Calculated properties

DFT (r2SCAN) gives Zr4C3O (#65) (remark: 99% if the elements aren't told apart) a dominant facet family's share of the equilibrium crystal shape (ECS) area of 66 %. DFT (r2SCAN) predicts that the (010) surface of Cu2ZnGeTe3S (Cm) has an adsorption energy of intact CH4 (r²SCAN) of -0.10 eV. DFT (r2SCAN) predicts that the (130) HfTi2AlN surface (#63) has an E_surf of 2.06 J/m². DD-r2SCANH with spin-orbit coupling predicts that BiGaO3 (#161) has a calculated band gap of 4.36 eV. hybrid DFT (HSE06) predicts that CaB2C2 (#140) has a calculated direct gap E_g^dir of 1.66 eV. r2SCAN+rVV10 predicts that Cs15KTa8I48 (#216) has an atomic volume of 41.8 Å^3/atom. DFT (r2SCAN) predicts that CaCuSi2 (#63) has a mass density of 3.80 g cm⁻³, an energy above the lowest-energy combination of other phases of 39 meV atom⁻¹, an energy of cohesion of 4.25 eV per atom and a Fermi-level density of states of 0.26 per eV per atom. the study of a defect (r2SCAN, against HSE06's band edges) gives cadmium in an interstitial position (Cd_i) in Al2SiTe (#122) a ΔH_f of the defect at E_F = E_VBM + E_g/2 in its most favorable growth limit of 2.48 eV and an interstitial formation energy at mid-gap (elemental reference) of 2.15 eV. DFT (r2SCAN) predicts that Sc4Ni3Ir (#229) has a mass density of 7.15 g cm⁻³, an energy above the lowest-energy combination of other phases of 8 meV atom⁻¹, an energy of cohesion of 5.29 eV per atom and a Fermi-level density of states of 0.60 per eV per atom. r2SCAN+rVV10 gives SrLa2Te4 (#122) an atomic volume of 33.2 Å^3/atom. DFT (r2SCAN) predicts that a neutral vacant antimony site (Va_Sb) in half-Heusler MgPdSb (#216) has a vacancy-induced change in total magnetic moment of 0.00 μB. r2SCAN+rVV10 predicts that SrCd3O4 (#221) has a magnetic moment of 0.00 Bohr magnetons per atom.